Calculated properties

Al4GaP4As (Imm2, orthorhombic)
functional: r²SCAN
remark: doubtful
mean electron effective mass: 0.34 electron masses

kesterite copper cadmium germanium sulfide
functional: HSE06
mean electron effective mass: 0.19 electron masses

InGa3P2Sb2 (P-4m2, tetragonal)
functional: r²SCAN
mean electron effective mass: 0.05 electron masses

Li12BiSb3 (Pm-3m)
functional: TASK
mean electron effective mass: 0.32 electron masses

Li3AgIn2Cl6 (C2)
functional: PBEsol
mean electron effective mass: 0.59 electron masses

Al5P3AsSb (R3m, rhombohedral)
functional: r²SCAN
mean electron effective mass: 0.34 electron masses

SrHfF6 (R-3m, rhombohedral)
functional: mTASK
mean electron effective mass: 4.19 electron masses

YInN2 (Pmn21, orthorhombic)
functional: PBEsol
mean electron effective mass: 0.26 electron masses

RbIrTe2 (P63/mmc, hexagonal)
functional: r²SCAN
mean electron effective mass: 0.26 electron masses

Cs2LiSb (F-43m, cubic)
functional: PBEsol
mean electron effective mass: 0.16 electron masses

Hf2SnSSe5 (P3m1)
functional: LDA
remark: doubtful: the gap is so narrow that the bands may be inverted
mean electron effective mass: 0.40 electron masses

MgHfIrTl (F-43m, cubic)
functional: WC
mean electron effective mass: 1.04 electron masses